Computed values

## an O vacancy near the interface of amorphous SiO2 on amorphous InGaZnO4, 6.4 Å into the amorphous InGaZnO4 from interface 1
HISS results
remark: one site in one model; a metastable level in HSE06; the glass itself may hold the carrier; the same calculation in HSE06 missed its lab check
(+1/0) charge transition level above the VBM of amorphous InGaZnO4: 2.72 eV

## defect complex of N_O and H near the interface of amorphous Al2O3 on amorphous InGaZnO4, 2.7 angstroms inside the InGaZnO4 (amorphous) from interface 2
r²SCAN results
remark: one site in one model; one charge is only metastable; the glass itself may hold the carrier; the same calculation in HSE06 missed its lab check
(+1/0) charge transition level above the VBM of amorphous InGaZnO4: -0.14 eV